First-principles data

Compound	Case	Theory	Remark	Result
substrate-free HfO$_2$ film 8 cation layers thick, cut parallel to the (100) plane of the tetragonal P42/nmc crystal	indexing cell: 3.6 × 3.6 × 5.2 Å, adsorbate: O (as peroxide), coverage per face: 3 O per 37 Å² cell	r2SCAN+rVV10	not checked against measurements; it may have no barrier to the lower form; only metastable	avg. cation Bader charge, cation layer no. 1 from higher-vacuum-level surface 2.61 e; avg. cation Bader charge, cation layer no. 2 from higher-vacuum-level surface 2.68 e; avg. cation Bader charge, cation layer no. 3 from higher-vacuum-level surface 2.68 e; avg. cation Bader charge, cation layer no. 4 from higher-vacuum-level surface 2.68 e; avg. cation Bader charge, cation layer no. 5 from higher-vacuum-level surface 2.68 e; avg. cation Bader charge, cation layer no. 6 from higher-vacuum-level surface 2.68 e
slab model of the orthorhombic Pca21 Hf$_{0.5}$Zr$_{0.5}$O$_2$ (001) surface (free-standing, 6 cation layers)	[001] polar axis, layer-by-layer Hf/Zr ordering, H$_2$O adsorption on both faces (1 per face per 26 Å²), faces assigned by as-cut polarity	r2SCAN+rVV10	not checked against measurements; the film left that phase as it relaxed, and what it became depends on the search	cation Bader charge averaged over cation layer 1 (layer 1 at the positive polar face) 2.64 e; cation Bader charge averaged over cation layer 2 (layer 1 at the positive polar face) 2.66 e; cation Bader charge averaged over cation layer 3 (layer 1 at the positive polar face) 2.66 e; cation Bader charge averaged over cation layer 4 (layer 1 at the positive polar face) 2.66 e; cation Bader charge averaged over cation layer 5 (layer 1 at the positive polar face) 2.66 e; cation Bader charge averaged over cation layer 6 (layer 1 at the positive polar face) 2.64 e
a free-standing (010) film of 2 cation layers cut from polar orthorhombic (Pca21) ZrO2	polar axis c, with 2 × (O replaced by 2 F) on each face per 27 Å² cell	r2SCAN+rVV10	not checked against measurements; the film left that phase as it relaxed, and what it became depends on the search	average Bader charge per cation in cation layer 1 from each surface, both sides averaged 2.79 e